Simulation summary

When a neutral lithium interstitial defect in Sc2Ga2SiO8 (C2/m, monoclinic) (39-atom host supercell, chemical potentials taken from the elemental phases) is calculated with optB86b-vdW (remark: doubtful: it includes the strain energy of another functional's geometry), the formation energy is -0.26 eV.
When a neutral aluminum monovacancy in zinc blende AlP (F-43m, cubic) (Al-rich limit, 54-atom supercell) is calculated with DFT-PBE (remark: doubtful), the formation energy is 4.93 eV.